{"compound": "Na1 Nb2 O5", "space_group": "Cmmm, orthorhombic", "method": "DFT (r2SCAN)", "DOS near EF (about ±0.4 eV) [states/eV per atom]": 0.185}
{"compound": "As1 Mg6 Sb3", "space_group": "R-3m, rhombohedral", "method": "DFT (r2SCAN)", "harmonic mean of the directional hole effective masses [mₑ]": 0.388}
{"compound": "LiFeP", "space_group": "P4/nmm", "system": "Sb substituting for P, 1 in 8", "method": "SCAN", "remark": "doubtful", "DOS near EF (about ±0.4 eV) [states/eV per atom]": 0.480}
{"compound": "Se4 Ta1 W1", "space_group": "P-6m2, hexagonal", "system": "substitutional In on the W site, 1-in-4 replacement", "method": "DFT (LDA)", "remark": "doubtful: it includes the strain energy of another functional's geometry", "substitution energy [eV]": 3.48}
{"compound": "anatase hafnium dioxide", "system": "substitutional Sc on the Hf site, 1-in-10 replacement", "method": "DFT-PBE", "net μ_spin per cell [Bohr magnetons]": 1, "maximum local spin moment [Bohr magnetons]": 0.070}
{"compound": "As1 Br1 Ca1 Cd1", "space_group": "P-6m2, hexagonal", "system": "(11-20) face, slab thickness = 9.6 Å", "method": "PBE+D3(BJ)", "E_vac − E_VBM [eV]": 4.46}
{"compound": "FeSi-type ruthenium monosilicide", "space_group": "P213, cubic", "system": "(001) face, slab thickness = 7.1 Å", "method": "DFT-PBEsol", "remark": "doubtful: it includes the strain energy of another functional's geometry", "specific surface energy [J/m2]": 2.46}
{"compound": "Ga3Al3As5Sb", "space_group": "P3m1", "method": "LAK", "computed widest gap in the density of states around EF [eV]": 0.611, "computed highest occupied to lowest unoccupied eigenvalue gap [eV]": 0.611}